(001)-oriented tetragonal P4mm BaTiO₃ sandwiched between SrO-terminated SrRuO₃(001) (bottom) and Pd(001) (top), with the electrodes shorted, 17 cation planes terminated by TiO₂, cubic perovskite SrRuO₃ and fcc Pd electrodes strained to the film, abrupt, single domain, P pointing away from the top electrode after spontaneous back-switching from the opposite direction
functional: LDA on r2SCAN+rVV10 geometries
remark: the same calculation in HSE06 missed its lab check; sensitive to spin; a band edge is near the Fermi level in r2SCAN+rVV10, so carriers may spill into the film
n-type Schottky barrier with polarisation pointing away from the interface: 0.34 eV
electron SBH at the interface on the head side of the polarization vector: -0.01 eV
hole SBH at the interface on the tail side of the polarization vector: 1.44 eV
hole Schottky barrier height with polarization pointing toward the interface: 1.78 eV

shorted MIM capacitor with a wurtzite Al₀.₆₇Sc₀.₃₃N(0001) dielectric and Mo(110) electrodes, 8 cation planes thick, ordered alloy with zigzag chains of the rarer cation, bcc Mo strained to fit the film, single domain, with Mg in place of all the outermost cations at its top interface, polarized toward the top interface
functional: PBEsol with a finer k-mesh on r2SCAN+rVV10 geometries
remark: the same calculation in HSE06 missed its lab check; an interface reacted
n-type Schottky barrier with polarisation pointing away from the interface: 0.59 eV
electron SBH at the interface on the head side of the polarization vector: 0.78 eV
hole SBH at the interface on the tail side of the polarization vector: 2.11 eV
hole Schottky barrier height with polarization pointing toward the interface: 1.92 eV

short-circuited TiN(111)/HfO₂(001)/TiN(111) capacitor with a polar Pca2_1 film and Ti-terminated electrodes, 8 cation planes thick, rock-salt TiN strained to fit the film, abrupt single-domain model, polarization counted from cubic fluorite, with 1/2 O removed for each outermost cation at its top interface, polarized toward the top interface
functional: spin-polarized r2SCAN+rVV10 on geometries relaxed without spin
remark: the same calculation in HSE06 missed its lab check; electrons in the film probably pin an interface's barrier
n-type Schottky barrier with polarisation pointing away from the interface: 0.99 eV
electron SBH at the interface on the head side of the polarization vector: 0.33 eV
hole SBH at the interface on the tail side of the polarization vector: 3.94 eV
hole Schottky barrier height with polarization pointing toward the interface: 4.60 eV

short-circuited W(110)/ZrO₂(001)/W(110) capacitor with a polar Pca2_1 film, 8 cation planes thick, bcc W strained to fit the film, abrupt single-domain model, polarization counted from cubic fluorite, with 1/2 O removed for each outermost cation at its top interface, polarized away from the top interface
functional: PBEsol on r2SCAN+rVV10 geometries
remark: the same calculation in HSE06 missed its lab check
n-type Schottky barrier with polarisation pointing away from the interface: 1.14 eV
electron SBH at the interface on the head side of the polarization vector: 1.62 eV
hole SBH at the interface on the tail side of the polarization vector: 2.71 eV
hole Schottky barrier height with polarization pointing toward the interface: 2.24 eV